Simulation summary

According to HSE06, trigonal Ba6N3HBr2 (P-3m1) has a calculated band gap of 1.94 eV.
At the G0W0 with spin-orbit coupling level, monoclinic SnBrF (P21) shows a calculated band gap of 4.08 eV.
According to HSE06, hexagonal GaSr3N3 (P63/m) has a calculated band gap of 1.42 eV.
At the HSE06 level, trigonal HfAlGaS5 (P-3m1) shows a calculated band gap of 1.75 eV.